## alpha-quartz SiO2 in P3221, +2% biaxial strain in the (0001) plane, other dimensions held
PBE results
static permittivity: 4.5
measured: unstrained SiO2 (quartz, P3121): static permittivity 4.52

## Mg2Cd3Hg3S8 in P222
PET-OMAD-S+D3(BJ) (machine-learned potential) results
volume: 23.6 Å³/atom

## SnSSe in Cc
PBEsol results
volume: 28.9 Å³/atom

## Cl4CuSb in No. 12
LDA results
remark: doubtful
hole mass (harmonic mean over directions): 2.050 m_e